OsBiSe in P2$_1$/c, #14, (010) surface, 6.4 Å slab | DFT (r2SCAN) | E$_{vac}$ − E$_{VBM}$ 4.63 eV
hexagonal La$_2$O$_3$, vanadium-on-La substitution, 1 out of 18 | hybrid DFT (HSE06) (remark: doubtful) | calculated widest DOS gap near the Fermi level E$_F$ 3.175 eV [expt.: undoped La2O3 (hexagonal, P-3m1): band gap = 5.8 eV]
ordered CaMg$_{0.5}$Zn$_{1.5}$ in P6$_3$/mmc, #194, Cd-on-Mg substitution, 1 out of 6 | DFT-LDA (remark: doubtful: it includes the strain energy of another functional's geometry) | substitution energy E$_{sub}$ -0.50 eV
Au2Cu in I4/mmm, (001) surface, 5.5 Å film | DFT (r2SCAN) | E$_{surf}$ 0.85 J/m^2
CsCl-type CaHg in Pm$\bar{3}$m, #221, (110) surface, 15.8 Å slab | DFT (PBEsol) | work function Φ 3.25 eV
RbCdGeAs$_2$ in P$\bar{1}$, #2, (001) surface, 12.2 Å slab | DFT-LDA | electron affinity (EA) 3.30 eV
Bi$_2$S$_2$Se, Br-on-Se substitution in a sheet, 1 out of 7 | DFT (r2SCAN) | work function Φ 4.72 eV
BeH2 in I-42d | hybrid DFT (HSE06) | calculated widest DOS gap near the Fermi level E$_F$ 5.854 eV | calculated energy of the lowest unoccupied state relative to the highest occupied state 5.854 eV
MoSi7C8 in P3m1, Ge substituting for Si (site 3 of 7), 14.3% Ge | DFT (r2SCAN) | a 3.106 angstrom | unit-cell edge length c 20.77 angstrom | average distance from the dopant site to its 4 nearest neighbors 1.943 angstrom | ΔV/V (per-atom volumes) 1.865 %
Zr$_2$TiNbN$_4$ in P$\bar{6}$m2, #187, (11$\bar{2}$0) surface, 6.1 Å slab | r²SCAN+rVV10 | DOS within ~0.2 eV of E$_F$ 0.384 states/eV per atom
CdZn$_2$S$_3$ in R3m, #160, neutral S vacancy (next to 1 Cd and 3 Zn), 24-atom cell, chemical potentials of the pure elements | DFT-LDA (remark: doubtful: it includes the strain energy of another functional's geometry) | formation energy 4.55 eV
ordered Mo$_{1.5}$W$_{0.5}$CrPdN in Fmmm, #69 | DFT (r2SCAN) (remark: doubtful) | calculated VBM–CBM gap 0.00 eV